DFT results

Compound  Symmetry  Functional  Energy of mixing from Zn2HfO4 and Mg2HfO4 in the C2/m structure [meV/atom]
MgZnHfO4  Cm  HSE06  2.936